DFT results

Si2GeS6 (#43) by rSCAN (remark: doubtful: it includes the strain energy of another functional's geometry) -> energy of mixing ΔE_mix (reference states: GeS2 and SiS2, both in space group Fdd2) -3.881 meV per atom